DFT results

[r2SCAN] Ca9O2F14 (P-3): peak center of the strongest Raman line = 488 cm-1, percent of the area under the Raman spectrum due to the strongest band = 14, Raman scattering efficiency S of the strongest mode = 5.6 ×10⁻⁹ per cm per sr, spectrally integrated Raman efficiency (all bands) = 40 ×10⁻⁹ per cm per sr, average electronic dielectric constant = 2.28
[r2SCAN] ordered Hf0.5Ti0.5O2 (I41md): peak center of the strongest Raman line = 619 cm-1, percent of the area under the Raman spectrum due to the strongest band = 24, Raman scattering efficiency S of the strongest mode = 380 ×10⁻⁹ per cm per sr, spectrally integrated Raman efficiency (all bands) = 1600 ×10⁻⁹ per cm per sr, average electronic dielectric constant = 5.57
[r2SCAN+rVV10 and r2SCAN] BaBi2F12 (P1): peak center of the strongest Raman line = 550 cm-1, percent of the area under the Raman spectrum due to the strongest band = 21, Raman scattering efficiency S of the strongest mode = 110 ×10⁻⁹ per cm per sr, spectrally integrated Raman efficiency (all bands) = 540 ×10⁻⁹ per cm per sr, average electronic dielectric constant = 2.42
[r2SCAN] CaBi2PdO6 (R3): peak center of the strongest Raman line = 66 cm-1, percent of the area under the Raman spectrum due to the strongest band = 31, Raman scattering efficiency S of the strongest mode = 3200 ×10⁻⁹ per cm per sr, spectrally integrated Raman efficiency (all bands) = 10000 ×10⁻⁹ per cm per sr, average electronic dielectric constant = 6.76